Compound	Case	Functional	Remark	Result
gas-phase insertion pathway from MoO2Br2 + SiHCl to MoO2(SiHBrCl)Br	-	CCSD(T)//ωB97X-D3(BJ)	the same calculation in ωB97M-V missed its lab check on activation energies; its basis overbinds saddles with such heavy atoms, so the barrier is probably too low	ΔHTS (298 K, singlet, step 2 of 2, vs. separated reactants) -147.2 kJ mol⁻¹
the gas-phase protolysis Pt(CH3)2CpCl + HCl → Pt(CH3)CpCl2 + CH4	-	PBE0-D3(BJ)//ωB97X-D3(BJ)	the same calculation in ωB97M-V missed its lab check on activation energies	ΔHTS (298 K, singlet, step 1 of 2, vs. separated reactants) 119.6 kJ mol⁻¹
gas-phase protolysis Pt(CH3)2(cod) + PH3 → Pt(CH3)(PH2)(cod) + CH4	cod: 1,5-cyclooctadiene	PW6B95-D3(BJ)//ωB97X-D3(BJ)	the same calculation in ωB97M-V missed its lab check on activation energies	ΔHTS (298 K, singlet, step 2 of 2, vs. separated reactants) 106.2 kJ mol⁻¹
the gas-phase ligand exchange NbCp(CO)4 + AlCl3 → NbCl(CO)4 + AlCpCl2	-	PBE0-D3(BJ)//ωB97X-D3(BJ)	not checked against measurements; one step's saddle wasn't found in DFT	ΔHTS (298 K, singlet, step 1 of 2, vs. separated reactants) 43.8 kJ mol⁻¹
gas-phase silylation Ir(EtCp)(CO)2 + SiH4 → Ir(SiH3)(CO)2 + EtCpH	EtCpH: 1-ethylcyclopentadiene	PW6B95-D3(BJ)//ωB97X-D3(BJ)	not checked against measurements	ΔHTS (298 K, singlet, step 2 of 2, vs. separated reactants) 129.7 kJ mol⁻¹
gas-phase formation of ReHF5 and AlH2F from ReF6 and AlH3 via ligand exchange	-	PW6B95-D3(BJ)//ωB97X-D3(BJ)	not checked against measurements; strong spin-orbit coupling is left out	H(TS) − H(separated reactants) at 298 K, doublet path, step 2 of 2 -115.2 kJ mol⁻¹
the gas-phase ligand exchange Co(Me-amd)2 + BH3 → CoH(Me-amd) + BH2N(C(CH3)(NCH3))(CH3)	Me-amd: N,N'-dimethylacetamidinate	PBE0-D3(BJ)//ωB97X-D3(BJ)	not checked against measurements; a far lower saddle may exist	quartet-path TS enthalpy at 298 K, elementary step 2 of 2, from separated reactants -78.4 kJ mol⁻¹
gas-phase insertion pathway from Ta(CH3)3Cl2 + GeH2 to Ta(GeH2CH3)(CH3)2Cl2	-	PW6B95-D3(BJ)//ωB97X-D3(BJ)	the same calculation in ωB97M-V missed its lab check on activation energies; part of the path wasn't followed, so the barrier may be higher	ΔH‡(298 K) from separated reactants on the singlet surface -20.8 kJ mol⁻¹
gas-phase reaction Ru(EtCp)(dmpd) + Si(NH2)4 → Ru(dmpd)(NH2) + Si(NH2)3(cyclo[C(CH2CH3)CHCHCHCH])	second reactant: a molecular model of an amino group; surface modeled: silicon nitride; dmpd: 2,4-dimethylpentadienyl	ωB97M-V//ωB97X-D3(BJ)	not checked against measurements; another of the model's groups binds in the highest saddle, which may lie too low; a lower saddle may exist	ΔHTS (298 K, singlet, step 2 of 2, vs. separated reactants) 220.3 kJ mol⁻¹
gas-phase formation of Ir(CH3)4F2 and Al(CH3)2F from Ir(CH3)3F3 and Al(CH3)3 via ligand exchange	-	ωB97M-V//ωB97X-D3(BJ)	not checked against measurements; part of the path wasn't followed, so the barrier may be higher; strong spin-orbit coupling is left out	transition-state enthalpy at 298 K (relative to the separated reactants, doublet path) -75.8 kJ/mol
the gas-phase ligand exchange WOF4 + BCl3 → WOClF3 + BCl2F	-	PBE0-D3(BJ)//ωB97X-D3(BJ)	not checked against measurements	ΔHTS (298 K, singlet, step 2 of 2, vs. separated reactants) 20.5 kJ mol⁻¹
reaction of RuCl2(CO)3 with N2H4 to form Ru(NH2NH)Cl(CO)3 and HCl in the gas phase	-	CCSD(T)//ωB97X-D3(BJ)	the same calculation in ωB97M-V missed its lab check on activation energies; its basis overbinds saddles with such heavy atoms, so the barrier is probably too low	ΔHTS (298 K, singlet, step 1 of 2, vs. separated reactants) -28.4 kJ mol⁻¹